Simulation summary

When ScIrGe (#62) (at the r2SCAN equilibrium geometry, lattice constants ordered b < a < c) is calculated with HSE06 + Boltzmann transport with a constant relaxation time (remark: the same calculation in r2SCAN missed its lab check on Hall coefficients for a constant mean free path; its Fermi surface is small, so slight doping could change this greatly; the mean Hall coefficient's sign depends on the scattering that is assumed), the ordinary R_H at 295 K (H ∥ a, low-field limit, negative if electron-like) is 111 ×10⁻¹⁰ m³/C, the ordinary Hall coefficient R_0 at 295 K in a weak field parallel to b (negative for electron-like carriers) is 75.7 ×10⁻¹⁰ m³/C, the low-field ordinary R_H (295 K, H ∥ c) is 4.95 ×10⁻¹⁰ m³/C and the directionally averaged low-field Hall coefficient R_0 at T = 295 K is 63.9 ×10⁻¹⁰ m³/C.
When orthorhombic TaNi3 (structure optimized with r2SCAN, axes chosen so that b > c > a) is calculated with r²SCAN + Boltzmann transport with a constant mean free path (remark: this method missed its lab check; so anisotropic that a polycrystal's value can lie far from the mean), the ordinary R_H at 295 K (H ∥ a, low-field limit, negative if electron-like) is 2.89 ×10⁻¹⁰ m³/C, the ordinary Hall coefficient R_0 at 295 K in a weak field parallel to b (negative for electron-like carriers) is 0.553 ×10⁻¹⁰ m³/C, the low-field ordinary R_H (295 K, H ∥ c) is -0.033 ×10⁻¹⁰ m³/C and the directionally averaged low-field Hall coefficient R_0 at T = 295 K is 1.14 ×10⁻¹⁰ m³/C.
We ran LAK + Boltzmann transport with a constant relaxation time on CaPb3 (Pm-3m) (r2SCAN structure) (remark: the same calculation in r2SCAN missed its lab check on Hall coefficients for a constant mean free path; the lattice has imaginary phonons at 295 K in one or more functionals) and found that its low-field ordinary Hall constant at 295 K (positive if hole-like) is -8.78 ×10⁻¹⁰ m³/C.
When WC-type MoP (relaxed using the r2SCAN functional) is calculated with HSE06 + Boltzmann transport with a constant mean free path (remark: the same calculation in r2SCAN missed its lab check; the mean Hall coefficient's sign depends on the scattering that is assumed), the ordinary R_H at 295 K (H ∥ a, low-field limit, negative if electron-like) is 1.72 ×10⁻¹⁰ m³/C, the low-field ordinary R_H (295 K, H ∥ c) is -2.42 ×10⁻¹⁰ m³/C and the directionally averaged low-field Hall coefficient R_0 at T = 295 K is 0.340 ×10⁻¹⁰ m³/C.
When Pt2Si (I4/mmm) (r2SCAN structure) is calculated with r²SCAN with spin–orbit coupling + Boltzmann transport with a constant relaxation time (remark: the same calculation in r2SCAN missed its lab check on Hall coefficients for a constant mean free path; the mean Hall coefficient's sign depends on the scattering that is assumed; so anisotropic that a polycrystal's value can lie far from the mean), the ordinary R_H at 295 K (H ∥ a, low-field limit, negative if electron-like) is -0.287 ×10⁻¹⁰ m³/C, the low-field ordinary R_H (295 K, H ∥ c) is 1.11 ×10⁻¹⁰ m³/C and the directionally averaged low-field Hall coefficient R_0 at T = 295 K is 0.181 ×10⁻¹⁰ m³/C.
We ran r²SCAN with spin–orbit coupling + Boltzmann transport with a constant relaxation time on La3Ge3Cl2 (C2/m) (r2SCAN structure, axes b < c < a) (remark: the same calculation in r2SCAN missed its lab check on Hall coefficients for a constant mean free path; without dispersion, so weakly bound layers or chains may lie too far apart; the mean Hall coefficient's sign depends on the scattering that is assumed; so anisotropic that a polycrystal's value can lie far from the mean) and found that its directionally averaged low-field Hall coefficient R_0 at T = 295 K is -4.75 ×10⁻¹⁰ m³/C.
We ran LAK + Boltzmann transport with a constant mean free path on α-WB (relaxed using the r2SCAN functional) (remark: the same calculation in r2SCAN missed its lab check) and found that its ordinary R_H at 295 K (H ∥ a, low-field limit, negative if electron-like) is -1.01 ×10⁻¹⁰ m³/C, its low-field ordinary R_H (295 K, H ∥ c) is -0.962 ×10⁻¹⁰ m³/C and its directionally averaged low-field Hall coefficient R_0 at T = 295 K is -0.998 ×10⁻¹⁰ m³/C.
We ran LAK + Boltzmann transport with a constant mean free path on Ca5Ag3 (#140) (relaxed using the r2SCAN functional) (remark: the same calculation in r2SCAN missed its lab check) and found that its ordinary R_H at 295 K (H ∥ a, low-field limit, negative if electron-like) is -7.20 ×10⁻¹⁰ m³/C, its low-field ordinary R_H (295 K, H ∥ c) is 0.911 ×10⁻¹⁰ m³/C and its directionally averaged low-field Hall coefficient R_0 at T = 295 K is -4.50 ×10⁻¹⁰ m³/C.
When SrPdSn3 (#107) (relaxed using the r2SCAN functional) is calculated with HSE06 + Boltzmann transport with a constant relaxation time (remark: the same calculation in r2SCAN missed its lab check on Hall coefficients for a constant mean free path; a component's sign depends on the scattering that is assumed), the ordinary R_H at 295 K (H ∥ a, low-field limit, negative if electron-like) is 3.14 ×10⁻¹⁰ m³/C, the low-field ordinary R_H (295 K, H ∥ c) is 5.36 ×10⁻¹⁰ m³/C and the directionally averaged low-field Hall coefficient R_0 at T = 295 K is 3.88 ×10⁻¹⁰ m³/C.
When Sc2MgGa2 (#127) (relaxed using the r2SCAN functional) is calculated with LAK + Boltzmann transport with a constant relaxation time (remark: the same calculation in r2SCAN missed its lab check on Hall coefficients for a constant mean free path), the ordinary R_H at 295 K (H ∥ a, low-field limit, negative if electron-like) is 2.73 ×10⁻¹⁰ m³/C, the low-field ordinary R_H (295 K, H ∥ c) is -1.63 ×10⁻¹⁰ m³/C and the directionally averaged low-field Hall coefficient R_0 at T = 295 K is 1.28 ×10⁻¹⁰ m³/C.
When D03 LaMg3 (relaxed using the r2SCAN functional) is calculated with LAK + Boltzmann transport with a constant mean free path (remark: the same calculation in r2SCAN missed its lab check), the low-field ordinary Hall constant at 295 K (positive if hole-like) is -2.09 ×10⁻¹⁰ m³/C.
When Y3Tl5 (Cmcm) (r2SCAN structure, axes b < a < c) is calculated with LAK + Boltzmann transport with a constant mean free path (remark: the same calculation in r2SCAN missed its lab check; a component's sign depends on the scattering that is assumed), the ordinary R_H at 295 K (H ∥ a, low-field limit, negative if electron-like) is 1.38 ×10⁻¹⁰ m³/C, the ordinary Hall coefficient R_0 at 295 K in a weak field parallel to b (negative for electron-like carriers) is -6.79 ×10⁻¹⁰ m³/C, the low-field ordinary R_H (295 K, H ∥ c) is -3.70 ×10⁻¹⁰ m³/C and the directionally averaged low-field Hall coefficient R_0 at T = 295 K is -3.04 ×10⁻¹⁰ m³/C.
When BaZnPb (#194) (relaxed using the r2SCAN functional) is calculated with r²SCAN + Boltzmann transport with a constant mean free path (remark: this method missed its lab check; a component's sign depends on the scattering that is assumed; so anisotropic that a polycrystal's value can lie far from the mean), the ordinary R_H at 295 K (H ∥ a, low-field limit, negative if electron-like) is -52.2 ×10⁻¹⁰ m³/C, the low-field ordinary R_H (295 K, H ∥ c) is -61.9 ×10⁻¹⁰ m³/C and the directionally averaged low-field Hall coefficient R_0 at T = 295 K is -55.4 ×10⁻¹⁰ m³/C.
We ran r²SCAN with spin–orbit coupling + Boltzmann transport with a constant mean free path on YMgTl (#189) (relaxed using the r2SCAN functional) (remark: the same calculation in r2SCAN missed its lab check; the mean Hall coefficient's sign depends on the scattering that is assumed; so anisotropic that a polycrystal's value can lie far from the mean) and found that its ordinary R_H at 295 K (H ∥ a, low-field limit, negative if electron-like) is -125 ×10⁻¹⁰ m³/C, its low-field ordinary R_H (295 K, H ∥ c) is 75.2 ×10⁻¹⁰ m³/C and its directionally averaged low-field Hall coefficient R_0 at T = 295 K is -58.4 ×10⁻¹⁰ m³/C.
We ran HSE06 + Boltzmann transport with a constant mean free path on orthorhombic OsB2 (structure optimized with r2SCAN, axes chosen so that b > c > a) (remark: the same calculation in r2SCAN missed its lab check; the mean Hall coefficient's sign depends on the scattering that is assumed) and found that its ordinary R_H at 295 K (H ∥ a, low-field limit, negative if electron-like) is -1.08 ×10⁻¹⁰ m³/C, its ordinary Hall coefficient R_0 at 295 K in a weak field parallel to b (negative for electron-like carriers) is -0.844 ×10⁻¹⁰ m³/C, its low-field ordinary R_H (295 K, H ∥ c) is 2.97 ×10⁻¹⁰ m³/C and its directionally averaged low-field Hall coefficient R_0 at T = 295 K is 0.348 ×10⁻¹⁰ m³/C.
When hexagonal close-packed Os (relaxed using the r2SCAN functional) is calculated with r²SCAN with spin–orbit coupling + Boltzmann transport with a constant mean free path (remark: the same calculation in r2SCAN missed its lab check; the mean Hall coefficient's sign depends on the scattering that is assumed), the ordinary R_H at 295 K (H ∥ a, low-field limit, negative if electron-like) is 0.065 ×10⁻¹⁰ m³/C, the low-field ordinary R_H (295 K, H ∥ c) is -0.589 ×10⁻¹⁰ m³/C and the directionally averaged low-field Hall coefficient R_0 at T = 295 K is -0.153 ×10⁻¹⁰ m³/C.
When CaPtIn2 (Cmcm) (r2SCAN structure, axes a < c < b) is calculated with LAK + Boltzmann transport with a constant mean free path (remark: the same calculation in r2SCAN missed its lab check), the ordinary R_H at 295 K (H ∥ a, low-field limit, negative if electron-like) is 0.410 ×10⁻¹⁰ m³/C, the ordinary Hall coefficient R_0 at 295 K in a weak field parallel to b (negative for electron-like carriers) is 2.52 ×10⁻¹⁰ m³/C, the low-field ordinary R_H (295 K, H ∥ c) is -2.09 ×10⁻¹⁰ m³/C and the directionally averaged low-field Hall coefficient R_0 at T = 295 K is 0.280 ×10⁻¹⁰ m³/C.
We ran PBEsol + Boltzmann transport with electron-phonon scattering on hexagonal PtPb (remark: the same calculation in r2SCAN missed its lab check on Hall coefficients for a constant mean free path; may not be converged) and found that its ordinary R_H at 295 K (H ∥ a, low-field limit, negative if electron-like) is -0.205 ×10⁻¹⁰ m³/C, its low-field ordinary R_H (295 K, H ∥ c) is -0.275 ×10⁻¹⁰ m³/C, its directionally averaged low-field Hall coefficient R_0 at T = 295 K is -0.228 ×10⁻¹⁰ m³/C and its lattice-scattering-limited Hall mobility at 295 K based on averages over directions is 1.4 cm² V⁻¹ s⁻¹.
When MgAl2 (#141) (relaxed using the r2SCAN functional) is calculated with HSE06 + Boltzmann transport with a constant mean free path (remark: the same calculation in r2SCAN missed its lab check), the ordinary R_H at 295 K (H ∥ a, low-field limit, negative if electron-like) is 0.041 ×10⁻¹⁰ m³/C, the low-field ordinary R_H (295 K, H ∥ c) is -0.585 ×10⁻¹⁰ m³/C and the directionally averaged low-field Hall coefficient R_0 at T = 295 K is -0.168 ×10⁻¹⁰ m³/C.
We ran r²SCAN + Boltzmann transport with a constant mean free path on A15 Mo3Si (relaxed using the r2SCAN functional) (remark: this method missed its lab check; the mean Hall coefficient's sign depends on the scattering that is assumed; the bands' parts of the mean Hall coefficient nearly cancel, so unequal scattering could change even its sign) and found that its low-field ordinary Hall constant at 295 K (positive if hole-like) is -0.616 ×10⁻¹⁰ m³/C.
When Ir2ZnB2 (#139) (relaxed using the r2SCAN functional) is calculated with r²SCAN with spin–orbit coupling + Boltzmann transport with a constant relaxation time (remark: the same calculation in r2SCAN missed its lab check on Hall coefficients for a constant mean free path; so anisotropic that a polycrystal's value can lie far from the mean), the ordinary R_H at 295 K (H ∥ a, low-field limit, negative if electron-like) is 48.9 ×10⁻¹⁰ m³/C, the low-field ordinary R_H (295 K, H ∥ c) is 2.14 ×10⁻¹⁰ m³/C and the directionally averaged low-field Hall coefficient R_0 at T = 295 K is 33.3 ×10⁻¹⁰ m³/C.
When CaAuGa (#62) (at the r2SCAN equilibrium geometry, lattice constants ordered b < a < c) is calculated with LAK + Boltzmann transport with a constant mean free path (remark: the same calculation in r2SCAN missed its lab check; the mean Hall coefficient's sign depends on the scattering that is assumed), the ordinary R_H at 295 K (H ∥ a, low-field limit, negative if electron-like) is 0.449 ×10⁻¹⁰ m³/C, the ordinary Hall coefficient R_0 at 295 K in a weak field parallel to b (negative for electron-like carriers) is -3.79 ×10⁻¹⁰ m³/C, the low-field ordinary R_H (295 K, H ∥ c) is -4.33 ×10⁻¹⁰ m³/C and the directionally averaged low-field Hall coefficient R_0 at T = 295 K is -2.56 ×10⁻¹⁰ m³/C.
We ran HSE06 + Boltzmann transport with a constant relaxation time on LiAg2Ge (#225) (relaxed using the r2SCAN functional) (remark: the same calculation in r2SCAN missed its lab check on Hall coefficients for a constant mean free path) and found that its low-field ordinary Hall constant at 295 K (positive if hole-like) is 1.97 ×10⁻¹⁰ m³/C.
When CsCl-type RhZn (relaxed using the r2SCAN functional) is calculated with LAK + Boltzmann transport with a constant mean free path (remark: the same calculation in r2SCAN missed its lab check), the low-field ordinary Hall constant at 295 K (positive if hole-like) is 1.58 ×10⁻¹⁰ m³/C.
We ran LAK + Boltzmann transport with a constant relaxation time on antiperovskite Y3SnC (relaxed using the r2SCAN functional) (remark: the same calculation in r2SCAN missed its lab check on Hall coefficients for a constant mean free path) and found that its low-field ordinary Hall constant at 295 K (positive if hole-like) is -5.75 ×10⁻¹⁰ m³/C.
We ran r²SCAN + Boltzmann transport with a constant relaxation time on V3GeN (#63) (structure optimized with r2SCAN, axes chosen so that b > c > a) (remark: this method missed its lab check on Hall coefficients for a constant mean free path; a lower, magnetic state may exist; a component's sign depends on the scattering that is assumed) and found that its ordinary R_H at 295 K (H ∥ a, low-field limit, negative if electron-like) is -1.13 ×10⁻¹⁰ m³/C, its ordinary Hall coefficient R_0 at 295 K in a weak field parallel to b (negative for electron-like carriers) is -1.46 ×10⁻¹⁰ m³/C, its low-field ordinary R_H (295 K, H ∥ c) is -4.81 ×10⁻¹⁰ m³/C and its directionally averaged low-field Hall coefficient R_0 at T = 295 K is -2.47 ×10⁻¹⁰ m³/C.
When SrPd2P2 (#139) (relaxed using the r2SCAN functional) is calculated with r²SCAN + Boltzmann transport with a constant relaxation time (remark: this method missed its lab check on Hall coefficients for a constant mean free path; the mean Hall coefficient's sign depends on the scattering that is assumed), the ordinary R_H at 295 K (H ∥ a, low-field limit, negative if electron-like) is -0.423 ×10⁻¹⁰ m³/C, the low-field ordinary R_H (295 K, H ∥ c) is 0.306 ×10⁻¹⁰ m³/C and the directionally averaged low-field Hall coefficient R_0 at T = 295 K is -0.180 ×10⁻¹⁰ m³/C.
When Ba3Cd2Sb4 (C2/m) (r2SCAN structure, axes b < c < a) is calculated with HSE06 + Boltzmann transport with a constant mean free path (remark: the same calculation in r2SCAN missed its lab check; without dispersion, so weakly bound layers or chains may lie too far apart; its Fermi surface is small, so slight doping could change this greatly; this method found a gap on its coarse mesh, which may be false; so anisotropic that a polycrystal's value can lie far from the mean), the directionally averaged low-field Hall coefficient R_0 at T = 295 K is 236 ×10⁻¹⁰ m³/C.
When LaIrAs (#109) (relaxed using the r2SCAN functional) is calculated with r²SCAN + Boltzmann transport with a constant mean free path (remark: this method missed its lab check; a component's sign depends on the scattering that is assumed), the ordinary R_H at 295 K (H ∥ a, low-field limit, negative if electron-like) is 3.57 ×10⁻¹⁰ m³/C, the low-field ordinary R_H (295 K, H ∥ c) is 0.629 ×10⁻¹⁰ m³/C and the directionally averaged low-field Hall coefficient R_0 at T = 295 K is 2.59 ×10⁻¹⁰ m³/C.
When CsC8 (#191) (relaxed using the r2SCAN functional) is calculated with HSE06 + Boltzmann transport with a constant relaxation time (remark: the same calculation in r2SCAN missed its lab check on Hall coefficients for a constant mean free path; so anisotropic that a polycrystal's value can lie far from the mean), the ordinary R_H at 295 K (H ∥ a, low-field limit, negative if electron-like) is -4.33 ×10⁻¹⁰ m³/C, the low-field ordinary R_H (295 K, H ∥ c) is 2.42 ×10⁻¹⁰ m³/C and the directionally averaged low-field Hall coefficient R_0 at T = 295 K is -2.08 ×10⁻¹⁰ m³/C.
We ran LAK + Boltzmann transport with a constant relaxation time on Li2AuSn2 (#141) (relaxed using the r2SCAN functional) (remark: the same calculation in r2SCAN missed its lab check on Hall coefficients for a constant mean free path) and found that its ordinary R_H at 295 K (H ∥ a, low-field limit, negative if electron-like) is 3.33 ×10⁻¹⁰ m³/C, its low-field ordinary R_H (295 K, H ∥ c) is 2.28 ×10⁻¹⁰ m³/C and its directionally averaged low-field Hall coefficient R_0 at T = 295 K is 2.98 ×10⁻¹⁰ m³/C.
We ran LAK + Boltzmann transport with a constant relaxation time on Ca2Hg (#62) (at the r2SCAN equilibrium geometry, lattice constants ordered b < a < c) (remark: the same calculation in r2SCAN missed its lab check on Hall coefficients for a constant mean free path; so anisotropic that a polycrystal's value can lie far from the mean) and found that its ordinary R_H at 295 K (H ∥ a, low-field limit, negative if electron-like) is -7.33 ×10⁻¹⁰ m³/C, its ordinary Hall coefficient R_0 at 295 K in a weak field parallel to b (negative for electron-like carriers) is -10.2 ×10⁻¹⁰ m³/C, its low-field ordinary R_H (295 K, H ∥ c) is -6.17 ×10⁻¹⁰ m³/C and its directionally averaged low-field Hall coefficient R_0 at T = 295 K is -7.91 ×10⁻¹⁰ m³/C.